DFT results

[transition-state theory on optB88-vdW//r²SCAN+rVV10] Cu2O(100) with 5.6 bridging OH per nm² (a model of copper's native oxide), reaction O-H* + MoCl5 → O-MoCl4* + HCl at a full inhibitor layer of (dimethylamino)trimethylsilane (bound by SiMe3(NMe2) + H* → SiC3H9* + C2H7N; 2.8 per nm²), 1.43 nm² cell, gas at 10 Pa (remark: not checked against measurements; an unconfirmed saddle; its electronic state is in doubt; the adsorbed precursor is ionized, so this holds only at about one per cell; with estimated vibrations): log10 of the net rate per site in s⁻¹, ignoring competing reactions (250 °C) = -13.4, log10 of the net rate per site in s⁻¹, ignoring competing reactions (400 °C) = -10.4, log10 of the net rate per site in s⁻¹, ignoring competing reactions (550 °C) = -8.5
[optB88-vdW//rev-vdW-DF2] the reaction CHC* → C2* + H* on Si-terminated TaSi2(10-12) (remark: the same calculation in rev-vdW-DF2 missed its lab check): activation barrier from the adsorbed reactant = 1.75 eV
[a collision-limit estimate on PBE0-D3(BJ)] gas-phase reaction Ir(EtCp)(chd) → Ir(chd) + EtCp, chd: 1,3-cyclohexadiene (remark: not checked against measurements): log10 of an upper bound on the high-pressure rate constant in s⁻¹ (200 °C) = -35.8, log10 of an upper bound on the high-pressure rate constant in s⁻¹ (300 °C) = -25.8, log10 of an upper bound on the high-pressure rate constant in s⁻¹ (400 °C) = -18.8
[PBEsol ΔSCF on r²SCAN geometries] sinoite (disilicon dinitride oxide), B_Si-V_O complex, charge +1, atom: Si with 3 N at 1.65 Å, 2.2 Å from the defect (remark: such values missed their lab check; the frozen core may make Si's shifts 10 to 20% too large): core-level Si 2p binding-energy shift (relative to the perfect crystal) = 1.17 eV